Calculated properties

[transition-state theory on rev-vdW-DF2//r²SCAN+rVV10] amorphous SiO2 with 4.1×10¹⁴ OH/cm², reaction O-H* + MoO2Cl2 → O-MoO2Cl* + HCl at a full inhibitor layer of 1,3-diisopropylimidazol-2-ylidene (bound by IiPr + H* → C9H17N2*; 0.7 per nm²), 1.45 nm² cell, gas at 10 Pa (remark: not checked against measurements; from a constrained structure, not a true saddle; one patch of a glass that a learned potential made; the slab has a lower form; with estimated vibrations): Arrhenius activation energy E_a with the adsorbed state as initial state, T = 400 °C = 0.85 eV, log10 of the surface reaction rate constant relative to the adsorbed state, k in s⁻¹, T = 400 °C = 6.9, log10 γ (γ = reaction probability per collision) at 400 °C = -1.8